First-principles data

Q: What does HSE06 hybrid DFT give for cubic Mo [Im3̄m] (under uniaxial strain of +2.4% in the [001] direction, other dimensions fixed)?
A: The calculated band gap is 0.00 eV.
Measurements on unstrained Mo (Im-3m) find a band gap of 0 eV (a metal, no gap).

Task: estimate the r²SCAN+D3(BJ) result for monoclinic C₆HF₅O [Cc] (under uniaxial strain of -1% in the [100] direction).
Answer: calculated band gap 3.29 eV

Q: What does HSE06 hybrid DFT give for tetragonal MoMn₂Al₅ [I4/mmm]?
A: The calculated band gap is 0.00 eV.

Q: What does HSE06 hybrid DFT give for rhombohedral BaTa₂As₂O₁₁ [R3̄m] (+1.5% [11̄00]/[112̄0] shear strain)?
A: The calculated band gap is 4.30 eV.